{"formula": "α-cristobalite SiO2(101) with 4.9 single silanols per nm²", "case": "band of the bend of OH bonded to Si (mixed with the Si-O stretch of OH bonded to Si; motion of the slab's own bonds; 2 modes per cell) at the reacting site before the step O-HfI3* + H2O → O-HfI2(OH)* + HI (earlier: HfI4 binds at O-H and loses I as HI), 1.6 nm² cell", "xc": "PBEsol", "remark": "not checked against measurements; rough, from few k-points", "sum of the two in-plane components of the infrared intensity per cell [km/mol]": 560}